Calculated properties

We ran r2SCAN+rVV10 on KGeIF$_{2}$ [#11] and found that its V/N is 26.0 Å^3/atom. We ran r2SCAN with spin-orbit coupling on Zn5SbTe3Br [P1] and found that its CBM spin splitting (r2SCAN) is 0.000 meV, its r2SCAN Rashba coefficient α$_{R}$ at the CBM is 0.04 eV Å and its valence-band-edge valley splitting calculated with r²SCAN is 0.000 meV. We ran r2SCAN+rVV10 on PbAu2(CN)4 [I4/mmm] (remark: without LO-TO splitting) and found that its highest-frequency Γ mode without LO–TO splitting is 2210 1/cm. We ran r2SCAN+rVV10 on Li$_{3}$YBi$_{2}$ [#31] and found that its ρ$_{calc}$ is 6.21 g/cc, its energy relative to the most stable decomposition products is 37 meV per atom and its E$_{coh}$ is 3.16 eV/atom.